Task: estimate the scalar-relativistic LDA result for a single gas-phase pair of neutral Se and I atoms (b = 0 trajectory on the lowest electronic state found, as a function of relative translational energy) (remark: not checked against measurements).
Answer: apsis of the collision at 1000 eV 0.675 Å and apsis of the collision at 3000 eV 0.4754 Å

Q: What does scalar-relativistic PBE0 give for a single gas-phase pair of neutral Ne and Lu atoms (b = 0 trajectory on the lowest electronic state found, as a function of relative translational energy) (remark: not checked against measurements)?
A: The apsis of the collision at 1 eV is 2.077 Å, the apsis of the collision at 3 eV is 1.758 Å, the apsis of the collision at 10 eV is 1.472 Å, the apsis of the collision at 30 eV is 1.218 Å, the apsis of the collision at 100 eV is 0.934 Å and the apsis of the collision at 300 eV is 0.710 Å.